DFT results

We ran r²SCAN on orthorhombic iron platinum oxide (FePtO₃) in No. 65 and found that its net magnetization is 0.62 μB/atom.
When tetragonal strontium cadmium sulfide (Sr₄CdS₅) in No. 139 is calculated with TASK, the electron effective mass m* is 0.45 m₀.
We ran GGA-PBEsol on hexagonal Mg₇Zn intermetallic in No. 187 (-1% [1-100] uniaxial strain) (remark: doubtful) and found that its mean density of states in a window of roughly ±0.2 eV centred on EF is 0.334 states/eV per atom.
We ran GGA-PBEsol on tetragonal Ta₄Mn intermetallic in No. 87 and found that its K0 is 222 GPa.
When triclinic C₁₈H₁₀Cl₂ in No. 2 (at a pressure of 1 GPa) is calculated with HISS, the theoretical Eg is 1.84 eV.
When ZrSiC2 in P63mc is calculated with PET-OMAD-S (machine-learned potential) (remark: without LO-TO splitting), the highest-frequency Γ mode without LO–TO splitting is 815 cm⁻¹.
We ran r²SCAN on tetragonal Al₅MoRh₄ intermetallic in No. 123 (constrained to the Ti₅MoRh₄ lattice) and found that its mean density of states in a window of roughly ±0.2 eV centred on EF is 0.466 states/eV per atom, its spin polarization P close to the Fermi level is 19.32 %, its VRH shear modulus G is 53.93 GPa, its Hill Young's modulus EH is 142.0 GPa, its elastic constant C11 is 149.6 GPa and its elastic constant C12 is 121.5 GPa.
When orthorhombic CGe₇ in No. 25 is calculated with LAK, the mean density of states in a window of roughly ±0.2 eV centred on EF is 0.033 states/eV per atom.
When Rb2KCu3Bi2 in R-3m (on the lattice of Rb2KCu3Sb2) is calculated with GGA-PBEsol, the onset of the high-absorption region (α ≥ 10/μm) is 1.580 eV, the spectral reflectance at 589 nm is 45.50 %, the index of refraction at 589 nm is 4.126, the extinction coefficient at 589 nm is 2.002, the index of refraction at 193 nm is 0.928 and the extinction coefficient at 193 nm is 1.562.
When cubic indium vanadium nickel selenide (InV₄NiSe₈) in No. 216 is calculated with r²SCAN (remark: doubtful), the mean density of states in a window of roughly ±0.4 eV centred on EF is 0.495 states/eV per atom, the spin polarization P close to the Fermi level is 96.98 % and the maximum atom-resolved spin moment is 2.040 Bohr magnetons.
When trigonal MoSeTe₃Zr in No. 156 (+1.5% [11-20]/[0001] shear strain) is calculated with r²SCAN+rVV10, the theoretical Eg is 0.00 eV.
When Pb3Sn3S4Se2 in P3m1 is calculated with MACE-MPA-0 (machine-learned potential), the volume is 27.1 Å³ per atom.
We ran OFR2 on orthorhombic cesium platinum telluride (Cs₂PtTe₂) in No. 71 (remark: doubtful: it includes the strain energy of another functional's geometry) and found that its formation energy from the elements is -0.90 eV per atom.
When MgZnTe2 in Pmn21 (+3% uniaxial strain along [100], other dimensions held) is calculated with DD-RSH-CAM, the theoretical Eg is 2.67 eV.
We ran N12 on PbCuO2 in Cmmm and found that its volume is 13.7 Å³ per atom.
When Ni2AgCu3 in P4/mmm is calculated with EAM (force field) (remark: doubtful: it relaxed to a cell whose proportions differ from the given one's by over 8%), the wavenumber of the lowest-lying optical phonon at the Brillouin zone centre (negative if imaginary) is 65.19 cm⁻¹.